{"formula": "indium gallium oxide (amorphous, 1 In per 5 Ga)", "case": "Ga atom (neighbours O at 1.81, 1.81, 1.83 and 1.91 Å; nearest metal Ga at 2.83 Å), no defects, quench #6", "xc": "HSE06 ΔSCF on r²SCAN geometries", "remark": "not checked against measurements; a learned potential made the glass", "Ga 2p core-level shift (CLS) from the mean Ga binding energy in the pristine film [eV]": -0.13}
{"formula": "gallium zinc oxide (amorphous, 5 Ga per 1 Zn)", "case": "Ga atom (neighbours O at 1.92, 1.94, 2.01 and 2.11 Å; H at 1.71 Å; nearest metal Ga at 2.85 Å; 1.71 Å from the defect) at interstitial H (charge -1; as H on metal; nearest metals Ga at 1.7 Å, Zn at 1.7 Å, Ga at 3.0 Å, Ga at 3.1 Å and Ga at 3.2 Å)", "xc": "r²SCAN ΔSCF", "remark": "not checked against measurements; a learned potential made the glass; usually not the lowest form at this charge; includes a lasting rearrangement of the glass; without the cell's charged background, about 0.2 eV higher per unit of positive charge", "Ga 2p core-level shift (CLS) from the mean Ga binding energy in the pristine film [eV]": 0.21}